Task: estimate the harmonic transition-state theory on optB88-vdW//rev-vdW-DF2 result for the elementary step cyclo[C(CHCH2)CHCHCHCH]* + O* -> cyclo[C(CHCH)CHCHCHCH]* + OH* on the Ru(0001) surface (remark: the same calculation in rev-vdW-DF2 missed its lab check on barriers).
Answer: log10 of the forward rate constant in site⁻¹ s⁻¹ at 200 °C and unit coverages -3.3, log10 of the forward rate constant in site⁻¹ s⁻¹ at 300 °C and unit coverages -0.4, log10 of the forward rate constant in site⁻¹ s⁻¹ at 400 °C and unit coverages 1.6 and log10 of the backward rate constant in site⁻¹ s⁻¹ at 300 °C and unit coverages 4.1